First-principles data

bare (111) face of Cu₂O, surface Cu atom (bonded to O, and to O of the adsorbate; 0.6 Å below the adsorbate-free surface's top heavy atom) beside intact adsorbed acetylacetone (enol), coverage 0.81 per nm² by HSE06 ΔSCF on r²SCAN+rVV10 geometries (remark: its lab check passed, but had no case like this; another termination may be more stable; the surface is metastable, as it has a lower form; includes a rearrangement of the slab; less sure for a transition metal in a compound) -> binding energy offset of the copper 2p3/2 photoemission peak from the substrate's own peak 0.28 eV